When La3PuBr12 (P-6) is calculated with DFT (r2SCAN) (remark: doubtful: it includes the strain energy of another functional's geometry), the energy of mixing from PuBr3 and LaBr3 in the P63/m structure is 2.799 meV/atom.